Ti3Br5Cl (space group Cm) by HSE06+D3 => calculated band gap 1.11 eV
ErNi4Cd (space group F-43m) by DFT (PBEsol) => spin polarisation near the Fermi level -51.49 %, largest spin moment on one atom 2.631 μB
BaCu₂Ga₅ (space group #71) by PET-OMat-S (machine-learned potential) => volume 19.4 Å³ per atom
AlCoMoTi (space group #216), Mn substituting for Mo, 1 in 8 by DFT (r2SCAN) => substitution energy -0.82 eV